DFT results

When HfPtS4 [P2/m, No. 10] is calculated with PBE+D3(BJ) (remark: doubtful), the direction-averaged optical dielectric constant is 12.47 and the static refractive index n(0) averaged over directions is 3.532.
When Au3KS2 [C2/m, No. 12] is calculated with PET-MAD-S 1.6+D3(BJ) (machine-learned potential) (remark: doubtful: it relaxed to a cell whose proportions differ from the given one's by over 8%), the E_form is -0.41 eV/atom.